Calculations on Zr3NbC2N2 [P-6m2] with r2SCAN+D3(BJ)-ATM yield a density of states within about 0.2 eV of the Fermi level of 0.354 states/eV per atom.
Calculations on trigonal GeSiC [P3m1] (at 6 gigapascals) with DFT (LDA) yield a density of states within about 0.2 eV of the Fermi level of 0.183 states/eV per atom.
Calculations on MoMn2Al [Fm-3m] (-4.5% biaxial strain in the (001) plane, other dimensions held) with PBEsol+SOC yield a density of states within about 0.2 eV of the Fermi level of 0.814 states/eV per atom, a largest spin moment on one atom of 0.686 μB and a largest orbital moment on one atom, in size of 0.017 μB.
With WC, we obtain for orthorhombic NbW [Cmm2] a density of states within about 0.2 eV of the Fermi level of 0.685 states/eV per atom.
Calculations on tetragonal TaSi₂ [P4/nmm] (fixed TaGe₂ cell) with DFT-HSE06 yield a density of states within about 0.2 eV of the Fermi level of 0.336 states/eV per atom.
With rVV10, we obtain for orthorhombic AgYAl₄ [Immm] a density of states within about 0.2 eV of the Fermi level of 0.413 states/eV per atom.
With vdW-DF2, we obtain for IrSi2 [Fm-3m] a density of states within about 0.2 eV of the Fermi level of 0.433 states/eV per atom, a mean Fermi velocity of 6.933 10⁵ m/s, a Drude plasma energy (mean over directions) of 6.276 eV and a resistivity times mean free path, ρλ (mean over directions) of 9.724 10⁻¹⁶ Ω m².
Calculations on Ti2ZrNi [P4/mmm] with HISS yield a density of states within about 0.2 eV of the Fermi level of 0.664 states/eV per atom and a mean Fermi velocity of 3.264 10⁵ m/s.
Calculations on ScHf3Ti2 [P-62m] with rev-vdW-DF2 yield a density of states within about 0.2 eV of the Fermi level of 0.834 states/eV per atom.
With MS-PBEl, we obtain for rhombohedral Lu₂AsBi [R3̄m] (fixed La₂AsBi cell) a density of states within about 0.2 eV of the Fermi level of 0.139 states/eV per atom.
With DFT-HSE06, we obtain for trigonal Rh₃NiGa₂ [P3̄m1] a density of states within about 0.2 eV of the Fermi level of 0.181 states/eV per atom, a spin polarisation near the Fermi level of -15.19 %, a shear modulus (Hill average) of 102.1 GPa, a Young's modulus (Hill average) of 263.5 GPa, an elastic constant C11 of 352.7 GPa and an elastic constant C12 of 140.6 GPa.
With DFT-HSE06, we obtain for AuZn5 [P-62m] (at 7.5 GPa) a density of states within about 0.2 eV of the Fermi level of 0.134 states/eV per atom.